DFT results

We ran SevenNet-l3i5 (machine-learned potential) on YZrTiNi$_{9}$ in R3m, #160 and found that its incompressibility is 173 GPa.

When a (010)-cut slab of InAuZrTe$_{3}$ (about 8 Å thick (on the ordered crystal's own axes)) is calculated with r²SCAN, the DOS within ~0.2 eV of E$_{F}$ is 0.117 states/eV per atom.

We ran DD-r²SCANH on neutral hydrogen in an interstitial position in Ga$_{6}$Al$_{2}$NP$_{7}$ in Pm, #6 (32-atom cell) (remark: doubtful: a hybrid seldom loses a moment, so this one has probably kept a false state from its start) and found that its computed largest E$_{g}$ near the Fermi energy is 1.196 eV, its computed energy gap between occupied and unoccupied states is 0.000 eV, its total magnetization of the cell is 0.000 μ_B and its max. atomic spin moment m$_{s}$ is 0.000 μ_B.

When HfZr$_{3}$V$_{3}$N$_{7}$ in R3m, #160 is calculated with PET-OMAD-S (machine-learned potential), the modulus of rigidity (Hill average) is 134.2 GPa, the Hill Young's modulus E$_{H}$ is 342.9 GPa, the elastic tensor component C$_{11}$ is 417.1 GPa, the elastic tensor component C$_{12}$ is 167.9 GPa, the elastic tensor component C$_{13}$ is 188.3 GPa and the elastic tensor component C$_{33}$ is 391.6 GPa.